Computed values

We ran harmonic transition-state theory on RPBE//rev-vdW-DF2 on the reaction MoCl3* → MoCl2* + Cl* on Mo(321) (remark: no saddle, as the path falls straight to the products; a reactant or product has no intact minimum; further bonds break past the saddle) and found that its log10 of the backward rate constant in site⁻¹ s⁻¹ at 300 °C and unit coverages is 3.7.

When the fragmentation of adsorbed SiH2Cl2 into adsorbed SiHCl2 and one hydrogen adatom on the Si-terminated (111) face of C54 TiSi2 precovered with bromine at an areal density of 8.8 atoms/nm² (periodic surface cell of 1.36 square nanometres) is calculated with harmonic transition-state theory on rev-vdW-DF2 (remark: this method missed its lab check on clean surfaces' barriers; the surface itself rearranges; the layer rearranges into a higher form than its reference, and a lower one may exist; an adsorbed state may be short-lived; the layer has a lower arrangement that the search missed; counts from the reactant's rearranged layer; the top may be too high, as its layer is in a higher form than the reactant's; the search may have missed a lower arrangement of the layer; may include a further rebuilding of the surface; the layer is metastable), the log10 of the backward rate constant in site⁻¹ s⁻¹ at 300 °C and unit coverages is 0.8.

When the reaction TiI4* + AlCl2* → AlCl2I* + TiI3* on Al-terminated γ-TiAl(110) is calculated with harmonic transition-state theory on optB88-vdW//rev-vdW-DF2 (remark: the same calculation in rev-vdW-DF2 missed its lab check on barriers; DFT didn't follow the whole path), the log10 of the backward rate constant in site⁻¹ s⁻¹ at 300 °C and unit coverages is 0.1.

We ran harmonic transition-state theory on RPBE//rev-vdW-DF2 on the dissociation of adsorbed SiHCl3 into adsorbed SiCl3 and H on the Ni/Si-terminated NiSi(111) surface and found that its log10 of the backward rate constant in site⁻¹ s⁻¹ at 300 °C and unit coverages is -2.0 and its common logarithm of the reaction probability per molecule striking the surface from the gas at 300 °C is -10.6.

When the IrCl(CO)3 + Zn → Ir(CO)3 + ZnCl reaction with all species adsorbed on Ir(111) is calculated with harmonic transition-state theory on RPBE//rev-vdW-DF2, the log10 of the backward rate constant in site⁻¹ s⁻¹ at 300 °C and unit coverages is 2.4.

When splitting of chemisorbed SiH2I2 into adsorbed SiH2I and an iodine adatom on Si-terminated NbSi2(10-12) is calculated with harmonic transition-state theory on rev-vdW-DF2 (remark: this method missed its lab check on barriers; a bond is so stretched that an adsorbate may be little more than its pieces; it probably has a faster way to split), the log10 of the backward rate constant in site⁻¹ s⁻¹ at 300 °C and unit coverages is 5.3.

We ran harmonic transition-state theory on rev-vdW-DF2 on AlH2(N(CH3)3)* → AlH2* + N(CH3)3* on the Rh(111) surface (remark: this method missed its lab check on barriers; a bond is so stretched that an adsorbate may be little more than its pieces) and found that its log10 of the backward rate constant in site⁻¹ s⁻¹ at 300 °C and unit coverages is 6.6.

We ran harmonic transition-state theory on r2SCAN+rVV10//rev-vdW-DF2 on the reaction SiH3OC(CH3)(CHC(CH3)(O))* → SiH2OC(CH3)(CHC(CH3)(O))* + H* on Pt(111) (remark: the same calculation in rev-vdW-DF2 missed its lab check on barriers; it probably has a faster way to split; the saddle is mainly another motion than the bond's breaking) and found that its log10 of the backward rate constant in site⁻¹ s⁻¹ at 300 °C and unit coverages is -5.5 and its common logarithm of the reaction probability per molecule striking the surface from the gas at 300 °C is 0.0.

We ran harmonic transition-state theory on rev-vdW-DF2 on O3* → O2* + O* on Ru(0001) precovered with 9.8 O/nm² (periodic surface cell of 1.02 square nanometres) (remark: this method missed its lab check on clean surfaces' barriers; no saddle was found on the path) and found that its log10 of the backward rate constant in site⁻¹ s⁻¹ at 300 °C and unit coverages is -5.1 and its log₁₀ of the reaction probability per gas-surface collision at 300 °C, without blocking by the layer is 0.0.

We ran harmonic transition-state theory on RPBE//rev-vdW-DF2 on the reaction SiHF2* → SiHF* + F* on Si-terminated hexagonal MoSi2(10-11) and found that its log10 of the backward rate constant in site⁻¹ s⁻¹ at 300 °C and unit coverages is 10.1.

We ran harmonic transition-state theory on RPBE//rev-vdW-DF2 on the reaction Ti(C2H5)Br3* → TiBr3* + C2H5* on Al-terminated Al3Ti(110) (remark: the program warned about an electronic state) and found that its log10 of the backward rate constant in site⁻¹ s⁻¹ at 300 °C and unit coverages is 7.7.

We ran harmonic transition-state theory on r2SCAN+rVV10//rev-vdW-DF2 on *Mo(NH2)I → *MoI + *NH2 on β-Mo2N(001) (Mo/N-terminated) (remark: the same calculation in rev-vdW-DF2 missed its lab check on barriers) and found that its log10 of the backward rate constant in site⁻¹ s⁻¹ at 300 °C and unit coverages is 9.6.

When splitting of chemisorbed C2H6 into adsorbed C2H5 and a hydrogen adatom on Si-terminated CoSi2(111) is calculated with harmonic transition-state theory on RPBE//rev-vdW-DF2, the log10 of the backward rate constant in site⁻¹ s⁻¹ at 300 °C and unit coverages is 2.0 and the common logarithm of the reaction probability per molecule striking the surface from the gas at 300 °C is -15.6.

When splitting of Co(CO)2(NO)* into co-products Co(CO)(NO)* and CO* on the (0001) face of cobalt is calculated with harmonic transition-state theory on r2SCAN+rVV10//rev-vdW-DF2 (remark: the same calculation in rev-vdW-DF2 missed its lab check on barriers; a ligand is bound by another atom than usual), the log10 of the backward rate constant in site⁻¹ s⁻¹ at 300 °C and unit coverages is 7.7.

We ran harmonic transition-state theory on optB88-vdW//rev-vdW-DF2 on the elementary step NH3* + F* → NH2* + HF* on Al/Rh-terminated RhAl(110) (remark: the same calculation in rev-vdW-DF2 missed its lab check on barriers) and found that its log10 of the backward rate constant in site⁻¹ s⁻¹ at 300 °C and unit coverages is 10.6.

When the IrSi(011) surface step from IrCl3* + H* to IrCl2* + HCl* (terminating layer Si, crystal axes b < a < c) is calculated with harmonic transition-state theory on RPBE//rev-vdW-DF2 (remark: a lower path, on which other bonds change too, may exist), the log10 of the backward rate constant in site⁻¹ s⁻¹ at 300 °C and unit coverages is 7.6.

When the reaction HCl* → Cl* + H* on Al-terminated θ-CuAl2(001) precovered with 9.6 Cl per nm² (periodic surface cell of 1.46 square nanometres) is calculated with harmonic transition-state theory on optB88-vdW//rev-vdW-DF2 (remark: the same calculation in rev-vdW-DF2 missed its lab check on clean surfaces' barriers; the surface itself rearranges; an adsorbed state may be short-lived; the layer has a lower arrangement that the search missed; may include a further rebuilding of the surface), the log10 of the backward rate constant in site⁻¹ s⁻¹ at 300 °C and unit coverages is -1.6.

We ran harmonic transition-state theory on optB88-vdW//rev-vdW-DF2 on *AlH(CH3)2 + *TaCl5 → *AlH(CH3)2Cl + *TaCl4 on Al-terminated Al3Ta(110) (remark: the same calculation in rev-vdW-DF2 missed its lab check on barriers; the program warned about an electronic state) and found that its log10 of the backward rate constant in site⁻¹ s⁻¹ at 300 °C and unit coverages is -1.0.

When the reaction NiCp(NO)* + O* → Ni(cyclo[CCHCHCHCH])(NO)* + OH* on Ni(111) is calculated with harmonic transition-state theory on rev-vdW-DF2 (remark: this method missed its lab check on barriers; a ligand is bound by another atom than usual), the log10 of the backward rate constant in site⁻¹ s⁻¹ at 300 °C and unit coverages is 0.2.

We ran harmonic transition-state theory on rev-vdW-DF2 on the reaction BBB* → B2* + B* on Al/Co-terminated CoAl(110) (remark: this method missed its lab check on barriers; the surface itself rearranges; the saddle has no imaginary mode on a rigid slab) and found that its log10 of the backward rate constant in site⁻¹ s⁻¹ at 300 °C and unit coverages is 8.3.